Calculations on In2STe2 in Imm2, No. 44 with DFT-r2SCAN yield a volume of 34.0 Å^3/atom.
With SevenNet-0 (machine-learned potential), we obtain for LaRb3Cl6 in R-3, No. 148 a formation enthalpy of -2.24 eV atom⁻¹.